DFT results

underdense amorphous InGaZnO4 of density 5.24 g/cm³, O atom (bonded to 1 In and 2 Ga at 1.83 to 2.26 Å), quenched structure 6, no defects by r²SCAN with semicore states (remark: such values missed their lab check; a learned potential made the glass) → quadrupole coupling C_Q of ¹⁷O 5.24 MHz